With SCAN+rVV10, we obtain for PtSe6Sn2 (space group P-3m1) a cell volume per atom of 25 Å³/atom. With GGA-PBEsol, we obtain for BCo (space group P-6m2) (with the lattice vectors of RuB) a magnetization M of 0.2 Bohr magnetons per atom. As measured, unstrained Cs2SnCl2I2 (I4/mmm) has an optical gap of 2.62 eV (powder, diffuse reflectance). With GGA-PBEsol, we obtain for Cs2SnCl2I2 (space group I4/mmm) (-0.8% biaxial strain in the (100) plane) a computed minimum direct band gap of 1.276 eV. Calculations on C2GeLa2Si3W4 (space group I4mm) with PET-OMAD-S (machine-learned potential) yield a cell volume per atom of 16 Å³/atom.